Computed values

PBEsol at r2SCAN's lattice run on bixbyite indium oxide, Fᵢ–Hᵢ complex, charge 0, C1 symmetry, local vibrational mode: the 2nd highest of 6, a bend or wag of H across its bond to O finished: ω_harm = 950 cm^-1
DD-r2SCAN run on gallium nitride, Ge_{Ga}–Hᵢ complex, in its lowest form at each charge (remark: the pair may not be bound; not checked against measurements) finished: algebraically smallest eigenvalue of P_ij, the elastic dipole tensor, in the +2 charge state with E_F at the valence-band edge (positive if the crystal expands) = 6.9 eV, middle principal elastic dipole moment at charge +2, Fermi level at VBM (sign convention: positive expands the crystal) = 9.1 eV, largest principal value of the elastic dipole tensor in charge state +2 with the Fermi level at the VBM (positive for lattice expansion) = 9.6 eV
harmonic transition-state theory on rev-vdW-DF2 run on the reaction CCHC* → CHC* + C* on Ni(111) (remark: this method missed its lab check on barriers) finished: 200 °C forward rate constant, log10(k/s⁻¹) = 0.3, 300 °C forward rate constant, log10(k/s⁻¹) = 2.6, 400 °C forward rate constant, log10(k/s⁻¹) = 4.2, log10 of the backward rate constant in site⁻¹ s⁻¹ at 300 °C and unit coverages = 4.0
PBEsol ΔSCF on HSE06+D3(BJ) geometries run on a-SiO₂/ML-MoS₂, S atom (bonded to 3 Mo at 2.39 Å; 2.8 Å from the defect's centre; 1.5 Å into the monolayer MoS2 from the interface) at an O dangling bond (backed by one Si) (charge -1; 0.7 Å into the amorphous SiO2 from the interface) in a stack (remark: atoms' shifts narrowly missed their lab check; one small model of the interface) finished: core-level S 2p binding-energy shift (relative to the mean line inside the monolayer MoS2 without the defect) = -0.46 eV, initial-state part of the S 2p shift (relative to the mean line inside the monolayer MoS2 without the defect) = -0.45 eV, final-state (screening) part of the S 2p shift (relative to the mean line inside the monolayer MoS2 without the defect) = -0.01 eV
r²SCAN run on InGaZnO₄ (amorphous, low density, 5.53 g/cm³), Zn atom (bonded to 4 O at 1.91 to 2.06 Å), defect-free, quenched sample 4 (remark: such values missed their lab check; a learned potential made the glass) finished: ⁶⁷Zn quadrupolar coupling constant C_Q = -9.3 MHz, quadrupolar asymmetry parameter η_Q = 0.45
r2SCAN ΔSCF run on a-In–Ga–Zn–O with cation ratio In:Ga:Zn = 1:3:2, Ga atom (neighbours O at 1.80, 1.84, 1.85 and 1.88 Å; nearest metal In at 3.01 Å), defect-free, quenched sample 5 (remark: not checked against measurements; a learned potential made the glass) finished: Ga 2p chemical shift in binding energy, referenced to the average of all Ga sites in the defect-free film = 0.06 eV
r2SCAN+rVV10 run on Ca-doped rock-salt MgO (8 Ca replacing Mg in 16 formula units), one quasi-random cell, stress-free, space group P1 (remark: not checked against measurements) finished: oxygen character of the valence-band-edge states = 0.98, Ca contribution to the conduction band minimum = 0.40, O contribution to the conduction band minimum = 0.32, Mg contribution to the conduction band minimum = 0.27
r²SCAN run on P42/nmc tetragonal Hf₀.₅Zr₀.₅O₂ containing 6.25% yttrium and 6.25% tantalum on the metal sites, clamped to the polar phase's (001) plane at 0% biaxial strain, in its own lowest orientation, one quasi-random Hf14Zr14Y2Ta2O64 cell (remark: the same calculation in r2SCAN+rVV10 missed its lab check; the tetragonal cell is distorted, and is tetragonal only on average; linear only in small fields) finished: mean strain-clamped static permittivity, electronic plus ionic = 51.5, static permittivity normal to the film at fixed strain, with its fourfold axis in the film's plane = 70.6, minimum principal value of the static relative permittivity tensor at fixed strain = 19.4, intermediate principal value of the clamped static dielectric tensor = 63.3, maximum principal value of the clamped static dielectric tensor (constant strain) = 71.8
r2SCAN+rVV10 run on monoclinic Hf₀.₅Zr₀.₅O₂, space group P21/c, doped with zinc (3.12% of cation sites) and containing 1.56% compensating oxygen vacancies, clamped to the polar phase's (001) plane at -2% biaxial strain, in its own lowest orientation, one quasi-random Zr16Hf15ZnO63 cell finished: crystal density = 8.040 g/cc, effective polar phonon wavenumber = 364 cm^-1
optB88-vdW on rev-vdW-DF2 geometries run on bare W(110) substrate, ordered monolayer of the alcohol C4H10O (R-OH → RO* + ½ H2, R = butyl), 3.54 molecules per nm², 1 per cell (remark: not checked against measurements; noisy by about 0.05 eV) finished: surface work function prior to functionalisation = 5.06 eV
ωB97M-V//ωB97X-D3(BJ) run on gas-phase reaction CrO₂F⁻ → CrOF⁻ + O (remark: not checked against measurements; unsure, as CCSD(T) disagrees; the double hybrid and the other functionals disagree) finished: fragmentation energy at 0 K = 5.94 eV
HSE06 on r2SCAN geometries run on amorphous In-Ga-Zn oxide (In:Ga:Zn = 5:1:6), In atom (bonded to 5 O; 3.22 Å from the defect) at interstitial H (charge -1; as a hydroxyl; nearest metals Zn at 2.5 Å, In at 2.6 Å, In at 2.6 Å, Ga at 2.7 Å and Zn at 2.9 Å) (remark: such values missed their lab check, which had only other elements; a learned potential made the glass; it may ionize in a larger cell; metals trap two of the electrons, and in HSE06 such forms are almost never as stable as charge +1) finished: ¹¹⁵In quadrupolar coupling constant C_Q = 234 MHz
LAK on r2SCAN geometries run on a-In–Ga–Zn–O with cation ratio In:Ga:Zn = 1:3:6, O atom (neighbours Ga at 1.79 Å (which has 3 O), Zn at 1.91 Å (4 O), Zn at 1.94 Å (4 O); 3.23 Å from the defect) at an O vacancy (charge +1; the missing O was bonded to 1 Ga and 2 Zn; nearest metals Ga at 1.6 Å, Zn at 1.7 Å, Zn at 2.6 Å, Ga at 3.0 Å and Zn at 3.7 Å) (remark: a learned potential made the glass; this form is never the stable one in HSE06) finished: s-like net spin within the atom's PAW radius = 0.003 electrons, p component of the local spin magnetization in the PAW sphere = 0.066 electrons
ωB97M-V//ωB97X-D3(BJ) run on reaction TaOF₃⁺(g) → TaOF₂(g) + F⁺(g) (remark: not checked against measurements) finished: fragmentation energy at 0 K = 12.16 eV
unimolecular rate theory on ωB97M(2)//PBE0-D3(BJ) run on gaseous Ru(C6H6)(chd), 10 Pa in 100 Pa of N2, chd: 1,3-cyclohexadiene (remark: the same calculation in ωB97M-V missed its lab check on main-group rates; faster routes may be missing; far from the other functionals) finished: upper-limit log10 k_tot (k_tot in s⁻¹), single-step unimolecular dissociation, all channels, 100 °C = -30.6, upper-limit log10 k_tot (k_tot in s⁻¹), single-step unimolecular dissociation, all channels, 200 °C = -20.2, upper-limit log10 k_tot (k_tot in s⁻¹), single-step unimolecular dissociation, all channels, 300 °C = -13.4, upper-limit log10 k_tot (k_tot in s⁻¹), single-step unimolecular dissociation, all channels, 400 °C = -8.6, T at which k_uni,max = 0.01 s⁻¹ (upper bound, all one-step unimolecular decomposition channels) = 615 °C
r2SCAN-D4//ωB97X-D3(BJ) run on electron-induced loss of a singly charged iodine cation from gas-phase ZnBrI leaving neutral ZnBr and 2 free electrons (remark: not checked against measurements) finished: 0 K thermochemical threshold energy = 13.59 eV
HSE run on alpha-arsenic triselenide, Ruᵢ center (remark: a lower state may be missing; a further charge may be stable; this method missed its lab check) finished: maximum stable charge state = 2 e, lowest stable charge state = -2 e
ωB97X-D3(BJ) run on gas-phase silylation Ru(C2H5)Cp(CO)2 + SiH4 → Ru(SiH3)Cp(CO)2 + C2H6 finished: bond length r(Ru–C) (reactant 1, reacting bond) = 2.13 angstrom, Ru–C Mayer bond order in the first reactant (reacting bond) = 0.91, q_Hirshfeld(Ru) in the first reactant = 0.33 e, second reactant's reacting H–Si bond length = 1.48 angstrom, Mayer bond index for the H-Si bond that reacts in the second reactant = 0.96
r2SCAN+rVV10 on r2SCAN geometries run on Mo atom inserted into amorphous Nb₂O₅, charge +6, Fermi level at mid-gap, mean over cells' lowest sites (remark: not checked against measurements; a learned potential made the glass) finished: insertion energy relative to bulk Mo = -5.19 eV, E_sol (ref. free Mo atom) = -11.18 eV
HSE06 on r2SCAN+rVV10 geometries run on Pca2_1 Hf₀.₅Zr₀.₅O₂ (001) slab in vacuum (4 cation layers), polar axis c, Hf and Zr in alternate planes, with 2 H2O taken up on each face per 26 Å² cell, faces named by its polarization as cut (remark: not checked against measurements; the film left that phase as it relaxed, and what it became depends on the search; sensitive to the arrangement of H) finished: vacuum level on the side the polarization points toward minus that on the opposite side = 0.01 eV
r2SCAN+rVV10 run on SiH2I2 adsorbed on Si(100)-(2×1), with one OH and one H on each dimer, and every OH on the same side of the row, coverage 0.85 per nm², intact finished: adsorbate net charge from Bader analysis = 0.03 e, vacuum-level change caused by the adsorbate = 0.22 eV
optB88-vdW//r2SCAN+rVV10 run on SiOCH, modeled as methylated amorphous SiO₂ with 2.8 Si-CH₃ and 1.4 OH per nm², reaction O-[C3H9Si]* + HfCl4 → O-HfCl3* + [C3H9Si]Cl at a full inhibitor layer of (dimethylamino)trimethylsilane (bound by SiMe3(NMe2) + H* → SiC3H9* + C2H7N; 0.7 per nm²), 1.45 nm² cell (remark: not checked against measurements; one patch of a glass that a learned potential made; the slab may have a lower form) finished: transition-state energy referenced to the reactants at infinite separation = 0.81 eV, barrier height measured from the adsorbed state = 1.42 eV, ΔE_rxn (separated reactants → adsorbed products) = -0.65 eV, energy of the separated products relative to the separated reactants = 0.02 eV
transition-state theory with Eckart tunneling on r2SCAN-D4//ωB97X-D3(BJ) run on gas-phase reaction Ru(C2H5)Cp(CO) + SiF(OH)(OSiH3)2 → RuH(OSiF(OSiH3)2)(C2H5)Cp(CO), second reactant: a molecular model of a silanol beside a fluoride; surface modeled: silica (remark: not checked against measurements) finished: log10 k at 100 °C (high-pressure limit, k in cm³ molecule⁻¹ s⁻¹) = -23.1, log10 k at 200 °C (high-pressure limit, k in cm³ molecule⁻¹ s⁻¹) = -21.9, log10 k at 300 °C (high-pressure limit, k in cm³ molecule⁻¹ s⁻¹) = -21.1, log10 k at 400 °C (high-pressure limit, k in cm³ molecule⁻¹ s⁻¹) = -20.5
ωB97X-D3(BJ) run on product complex for the gas-phase ligand-exchange reaction AlF₃ + Al(CH₃)₂Cl → AlClF₂ + Al(CH₃)₂F, singlet finished: r(Al–F) of the scissile bond = 1.78 angstrom, Mayer bond order for the aluminum–fluorine bond that undergoes cleavage in the reaction = 0.68, r(Al–Cl) of the scissile bond = 4.22 angstrom, Mayer bond order for the aluminum–chlorine bond that undergoes cleavage in the reaction = 0.00, Al-Cl bond distance (bond that forms during the reaction) = 2.07 angstrom, MBO(Al–Cl) for the bond formed during the reaction = 1.22